DFT results

monoclinic CrO6Pb2V in P2_1/m
functional: r2SCAN+U
magnetization M: 0.30 μB/atom

tetragonal BeRbS4V in I-4
functional: r2SCAN+rVV10
magnetization M: 0.00 μB/atom

cubic Cl12Cu4La in Im-3
functional: r²SCAN
magnetization M: 0.00 μB/atom

triclinic Cl5Ga2TeTl in P-1
functional: HSEsol
magnetization M: 0.00 μB/atom

Mn2FeVO6 in R3
functional: r2SCAN+U
magnetization M: 0.50 μB/atom

hexagonal CaHgZn in P6_3/mmc
functional: r²SCAN
magnetization M: 0.00 μB/atom

orthorhombic H2NaP in Cmcm
functional: r²SCAN
magnetization M: 0.00 μB/atom

orthorhombic AuKNa2O2 in Pnnm
functional: GGA-PBE
magnetization M: 0.00 μB/atom

tetragonal Co8PdPt in P4/m
functional: r²SCAN
magnetization M: 1.59 μB/atom

delafossite-type CuNdO2
functional: r²SCAN
remark: 4f moments left out
magnetization M: 0.00 μB/atom

C2H6O2Se in P-1
functional: r2SCAN+D4
magnetization M: 0.00 μB/atom

orthorhombic AgAlSeTe in I2_12_12_1
functional: HSEsol
magnetization M: 0.00 μB/atom

tetragonal Cl4CsLiZn in I-4
functional: GGA-PBE
magnetization M: 0.00 μB/atom

hexagonal Cd2K in P6/mmm
functional: r²SCAN
magnetization M: 0.00 μB/atom

Gd4Cu2S7 in C2/m
functional: GGA-PBE
magnetization M: 0.00 μB/atom

(C3H7ON)(CH4ON2)3 in P-1
functional: r2SCAN+rVV10
magnetization M: 0.00 μB/atom

Ag2SrSiSe4 in I-42m
functional: HSE
magnetization M: 0.00 μB/atom

rhombohedral Cl6TcV in R-3
functional: r2SCAN+U
magnetization M: 0.00 μB/atom

cubic CsPoTl in P-43m
functional: GGA-PBE
magnetization M: 0.00 μB/atom

double perovskite Ba2O6PrTa in C2/m
functional: r²SCAN
remark: 4f moments left out
magnetization M: 0.00 μB/atom

rhombohedral GeMnTe2 in R-3m
functional: GGA-PBE
magnetization M: 0.00 μB/atom

monoclinic Ba2Cr2N5 in C2/c
functional: r²SCAN
remark: the magnetic order is undecided
magnetization M: 0.00 μB/atom

tetragonal MnO4V in I4_1md
functional: r²SCAN
magnetization M: 0.67 μB/atom

tetragonal F5LuZn in I-4m2
functional: HSE
magnetization M: 0.00 μB/atom

orthorhombic FeISe in I2_12_12_1
functional: r²SCAN
magnetization M: 0.00 μB/atom

hexagonal CaGeZn in P6_3/mmc
functional: GGA-PBE
magnetization M: 0.00 μB/atom

rhombohedral Be12C3N4 in R3
functional: r²SCAN
magnetization M: 0.00 μB/atom

orthorhombic AgCsO in Cmcm
functional: r2SCAN+rVV10
magnetization M: 0.00 μB/atom

rhombohedral Ca4MgO5 in R-3m
functional: r2SCAN+U
magnetization M: 0.00 μB/atom

monoclinic Co2FeLiS4 in C2
functional: r2SCANh
magnetization M: 0.00 μB/atom

Sr2MnWO6 in I4/m
functional: r2SCAN+U
magnetization M: 0.00 μB/atom

rhombohedral F6FeFr in R-3
functional: r2SCAN+U
remark: the magnetic order is undecided
magnetization M: 0.00 μB/atom